{"compound": "AuF2 (gold fluoride)", "space_group": "Immm", "method": "hybrid DFT (HSE06)", "calculated bandgap energy [eV]": 2.69}
{"compound": "MgAg5Zn6 intermetallic", "space_group": "Immm", "method": "DFT (r2SCAN)", "calculated bandgap energy [eV]": 0.00}
{"compound": "CeAu2Cl6", "space_group": "C2/c", "method": "r²SCAN+rVV10", "total spin magnetic moment with spin-orbit coupling [μB per formula unit]": 0.11}
{"compound": "GaSeCl", "space_group": "Pmn21", "method": "r²SCAN+rVV10", "zz component of the Cl electric-field-gradient tensor in its principal axis system [×10²¹ V/m²]": 19.1, "EFG asymmetry parameter η at the Cl site": 0.02, "absolute value of the nuclear quadrupole coupling constant of chlorine [MHz]": 37.7, "highest NQR transition frequency for Cl [MHz]": 18.9}